Computed values

compound & space group & case & functional & remark & result & expt. \\
\hline
perovskite RbMnF$_3$ & - & - & PBEsol & not the ground state & ΔE$_f$ -2.53 eV per atom & - \\
Cu$_{11}$Al & P$\bar{6}$2m, #189 & - & PBEsol & without LO-TO splitting & highest optical phonon frequency at Γ 313 cm⁻¹ & - \\
Pd$_5$AgZn$_4$ & P4/mmm, #123 & (101)-oriented surface, 11.4 Å slab & AM05 & doubtful: it includes the strain energy of another functional's geometry & surface energy 1.94 J m-2 & - \\
InSnBi & I4mm, #107 & - & r2SCAN & - & V/N 28.6 Å³/atom & - \\
Ca$_2$Cu$_3$InGa$_4$ & P$\bar{4}$m2, #115 & neutral In-on-Ca antisite, 30-atom supercell & HSE06 & - & density of states within about 0.4 eV of the Fermi energy 0.337 states/eV per atom & - \\
Ti$_2$PdCu$_2$Zn$_2$ & R$\bar{3}$m, #166 & (10$\bar{1}$1)-oriented surface, 10.8 Å slab & r2SCAN & - & density of states within about 0.2 eV of the Fermi energy 0.591 states/eV per atom; spin polarisation of the electronic states near the Fermi level 12.35 %; largest on-site spin moment 1.283 Bohr magnetons & - \\
CdO & P63/mmc & (0001) surface, 11.8 Å film & LDA & - & surface energy 0.67 J m-2 & CdO (Fm-3m): mean surface energy = 0.5 J/m² (rough surface enthalpy from heat of dissolution of powder, heat of solution calorimetry) \\
MoAs$_2$ & Cmc2$_1$, #36 & (100)-oriented surface, 9.7 Å slab & r2SCAN+SOC & - & electron work function 4.16 eV & - \\
LaRu$_2$Ge$_2$ & I4/mmm, #139 & (100)-oriented surface, 4.3 Å slab & LDA & - & electron work function 4.40 eV & - \\
Ti$_2$NbAl$_5$ & I4/mmm, #139 & Ga atom occupying an Al lattice site (next to 8 Al and 4 Nb), 1 out of 25 & HSE06 & - & density of states within about 0.4 eV of the Fermi energy 0.416 states/eV per atom & - \\
HfPtSi2 & Pmn21 & - & r2SCAN+rVV10 & - & density of states within about 0.2 eV of the Fermi energy 0.256 states/eV per atom & - \\
HfMoN$_2$ & P312, #149 & W atom occupying a Mo lattice site (site 1 of 3), 1 out of 9 & PBEsol & - & density of states within about 0.4 eV of the Fermi energy 0.312 states/eV per atom & - \\